{"compound": "Y₄Ga₂Al", "space_group": "R3̄m, No. 166", "method": "PBEsol", "ΔHf [eV atom⁻¹]": -0.43}
{"compound": "NbRuCo₂", "space_group": "P4/mmm, No. 123", "method": "PET-OMat-S (machine-learned potential)", "arithmetic mean of the Voigt and Reuss shear moduli [GPa]": 114.4, "E_Hill [GPa]": 293.4, "elastic stiffness constant C11 [GPa]": 324.1, "elastic stiffness constant C12 [GPa]": 202.1, "elastic stiffness constant C13 [GPa]": 160.2, "elastic stiffness constant C33 [GPa]": 327.2}
{"compound": "TiTaNi₂Al₄", "space_group": "Pmm2, No. 25", "system": "-3% strain applied along the [001] axis", "method": "HSE03+SOC", "density of states within about 0.2 eV of the Fermi energy [states/eV per atom]": 0.494, "E_strain [meV atom⁻¹]": 8.300, "axial stress under uniaxial loading (tensile positive) [GPa]": -6.119}
{"compound": "Lu₃NbN₄", "space_group": "Cmmm, No. 65", "method": "PBEsol", "lowest zone-center optical phonon frequency (negative if imaginary) [cm⁻¹]": 114.3}
{"compound": "LuFClI", "space_group": "R3m, No. 160", "method": "rVV10", "crystallographic density Dx [g/cm^3]": 6.162, "mean nearest-neighbour (NN) spacing [Å]": 2.650, "cell length a [Å]": 3.972, "cell parameter along the c axis [Å]": 21.09, "average distance from the Lu site to its 3 nearest neighbors [Å]": 2.293}
{"compound": "LaYRu₂Co₂B₄", "space_group": "C222, No. 21", "system": "+0.75% strain applied along the [100] axis", "method": "r2SCAN", "volume [Å³ per atom]": 14.0}
{"compound": "Cd₂Fe₃Si", "space_group": "R3̄m, No. 166", "system": "ε_biax = +1.6% in the (0001) plane", "method": "SevenNet-0 (machine-learned potential)", "E_strain [meV atom⁻¹]": 3.343, "average in-plane stress (σxx + σyy)/2 (tensile > 0) [GPa]": 2.282}
{"compound": "TiNbMoAl", "space_group": "P4mm, No. 99", "system": "under +3.6% shear between [001] and [110]", "method": "PBEsol", "remark": "without LO-TO splitting", "highest phonon wavenumber at q = 0 (without LO–TO splitting) [cm⁻¹]": 320}